DFT results

formula	symmetry	case	measured	functional	remark	surface energy [J/m2]
Ho2ScHfRe6Os2	P3m1	(01-11) surface	-	r²SCAN	-	2.72
ReNa2O4 (001) surface	I4/mmm, tetragonal	-	-	r²SCAN	-	0.43
Cs2Ti2O5	C2/m	(111) surface	-	r²SCAN	-	0.41
ScLuO2 (02-21) surface	R-3m, rhombohedral	-	-	r²SCAN	-	1.27
PtAg2	Immm	(031) surface	-	r2SCAN+rVV10	-	1.45
WIn2O4 (11-1) surface	C2, monoclinic	-	-	r2SCAN+rVV10	-	0.26
Al2MgGeP4 (100) surface	Pmn21, orthorhombic	-	-	r²SCAN	-	0.84
Ni4LaB (11-23) surface	P6/mmm, hexagonal	non-spin-polarized	-	r²SCAN	-	1.75
Ni2RaP4 (110) surface	Immm, orthorhombic	non-spin-polarized	-	r²SCAN	-	0.63
Ir3OsY2 (11-23) surface	R-3m, rhombohedral	-	-	r²SCAN	-	2.12
cubic pyrochlore Re2Cd2O7 (110) surface	-	-	-	r2SCAN+rVV10	-	1.44
TcCuO4 (112) surface	Cmcm, orthorhombic	-	-	r2SCAN+U+rVV10	-	0.42
Bi23MoAs7Te24Se	Cm	(110) surface	-	r2SCAN+rVV10	-	0.38
Sc3Ge6SbTe12 (010) surface	P-1, triclinic	-	-	r2SCAN+rVV10	-	0.35
Ga3NaO5 (20-1) surface	C2/m, monoclinic	-	-	r²SCAN	-	0.81
Th2O2Se (10-13) surface	P-3m1, trigonal	-	-	r²SCAN	-	0.85
SiO2	I-42d	(110) surface	SiO2 (amorphous): mean surface energy 0.259 J/m² (296 K, heat of solution)	r²SCAN	perhaps lowered by a distortion	1.99
Ga2PtIrMg3Li (113) surface	P-4m2, tetragonal	-	-	r2SCAN+rVV10	perhaps lowered by a distortion	1.22
Ti6BiS13Cl (0001) surface	P3, trigonal	-	-	r2SCAN+rVV10	-	0.16
ordered Mg0.5Zn0.5O (010) surface	Pmc21, orthorhombic	-	-	r²SCAN	-	1.16
Os2TaHf (111) surface	Fm-3m, cubic	-	-	r2SCAN+rVV10	-	2.93
RuNiMo2 (112) surface	I4/mmm, tetragonal	non-spin-polarized	-	r²SCAN	-	2.67
hexagonal YGaO3	P63cm	(10-10) surface	-	r2SCAN+rVV10	-	1.29
YPb6Te7 (02-21) surface	R-3, rhombohedral	-	-	r2SCAN+rVV10	-	0.35